PBEsol+SOC predicts that the (001) surface of AmP [Fm-3m] (11.3 Å film) has a density of states within about 0.2 eV of the Fermi level of 1.916 states/eV per atom, a largest spin moment on one atom of 5.764 μB and a largest orbital moment on one atom, in size of 1.196 μB.
r2SCAN meta-GGA gives monoclinic Sr3Au2In7 (100) [C2/m, no. 12] (slab thickness = 15.0 Å) (remark: doubtful) a density of states within about 0.2 eV of the Fermi level of 0.454 states/eV per atom.
HSE06 hybrid DFT predicts that YPd2ZnGa2 [P-3m1] has a density of states within about 0.2 eV of the Fermi level of 0.359 states/eV per atom.
DFT-LDA predicts that tetragonal Ti2PtNi2 [P4/mbm, no. 127] has a density of states within about 0.2 eV of the Fermi level of 0.619 states/eV per atom.
HISS predicts that a thin film exposing the (110) face of Ta8Zn (approx. thickness 14 Å, Nb instead of the outermost Ta) has a density of states within about 0.2 eV of the Fermi level of 0.714 states/eV per atom.
HSE06 hybrid DFT predicts that tetragonal ScNb2Si2 (100) [P4/mbm, no. 127] (slab thickness = 17.1 Å) has a density of states within about 0.2 eV of the Fermi level of 0.451 states/eV per atom.
BEEF-vdW gives rhombohedral Sc4RuCu2Ga [R-3m, no. 166] a density of states within about 0.2 eV of the Fermi level of 0.580 states/eV per atom.
DFT (PBEsol) predicts that hexagonal TiIrGe (11-20) [P-6m2, no. 187] (slab thickness = 8.5 Å) has a density of states within about 0.2 eV of the Fermi level of 1.005 states/eV per atom.
r2SCAN meta-GGA predicts that monoclinic BaCaCuO3 (100) [C2/m, no. 12] (slab thickness = 6.2 Å) has a density of states within about 0.2 eV of the Fermi level of 0.110 states/eV per atom.
HSE06 hybrid DFT gives a thin film exposing the (010) face of CaPtGa2 (approx. thickness 10 Å, Sr instead of the outermost Ca) a density of states within about 0.2 eV of the Fermi level of 0.361 states/eV per atom.
HISS+SOC gives tetragonal Ti2NbZn3 (110) [P4/mmm, no. 123] (slab thickness = 6.0 Å) a density of states within about 0.2 eV of the Fermi level of 0.544 states/eV per atom.
r2SCAN+SOC gives tetragonal W5Mo (110) [P4/mmm, no. 123] (slab thickness = 8.9 Å) (remark: doubtful) a density of states within about 0.2 eV of the Fermi level of 0.760 states/eV per atom.